DFT results

| crystal | space group | method | remark | bulk modulus divided by modulus of rigidity | v_l [km/s] | transverse elastic wave velocity v_t [km/s] | average sound speed v_avg [km/s] | Debye temperature [K] | theoretical minimum κ_L [W/(m K)] |
|---|---|---|---|---|---|---|---|---|---|
| cubic CoNi3Se4 | P-43m | DFT-r2SCAN | metallic, and in good metals electrons carry most of the heat | 2.23 | 3.69 | 1.95 | 2.18 | 245 | 0.60 |
| tetragonal W4ThNa4O16 | I41/a | DFT-r2SCAN | - | 2.41 | 3.55 | 1.84 | 2.05 | 245 | 0.64 |
| orthorhombic ZnRuY | Imma | DFT-r2SCAN | metallic, and in good metals electrons carry most of the heat | 2.96 | 4.68 | 2.26 | 2.54 | 289 | 0.75 |
| Y3Mg3PdZn2 | P-62m | DFT-r2SCAN | metallic, and in good metals electrons carry most of the heat | 2.36 | 4.57 | 2.38 | 2.66 | 281 | 0.65 |
| monoclinic Zn2P2Se6 (zinc phosphorus triselenide) | C2/m | r²SCAN+rVV10 | - | 1.78 | 3.41 | 1.93 | 2.15 | 225 | 0.50 |
| hexagonal Zn3AuRh2Zr3 | P-62m | DFT-r2SCAN | metallic, and in good metals electrons carry most of the heat | 3.04 | 4.75 | 2.27 | 2.55 | 295 | 0.78 |
| Sc3Mg3PdGe2 | P-62m | DFT-r2SCAN | metallic, and in good metals electrons carry most of the heat | 1.50 | 5.97 | 3.55 | 3.93 | 437 | 1.0 |
| hexagonal In3CoY8 | P63mc | DFT-r2SCAN | metallic, and in good metals electrons carry most of the heat | 1.71 | 4.16 | 2.39 | 2.65 | 262 | 0.55 |
| orthorhombic Zn5Pd4La2 | Fmmm | DFT-r2SCAN | metallic, and in good metals electrons carry most of the heat | 3.01 | 4.18 | 2.01 | 2.26 | 252 | 0.64 |
| cubic Pt4YSr | F-43m | DFT-r2SCAN | metallic, and in good metals electrons carry most of the heat | 2.62 | 4.11 | 2.07 | 2.32 | 258 | 0.64 |
| monoclinic CrSbTe4 | C2/m | r²SCAN+rVV10 | metallic, and in good metals electrons carry most of the heat | 3.25 | 2.93 | 1.37 | 1.54 | 149 | 0.33 |
| rhombohedral Al2S3 (aluminium sulphide) | R-3c | DFT-r2SCAN | - | 1.78 | 8.01 | 4.54 | 5.05 | 582 | 1.4 |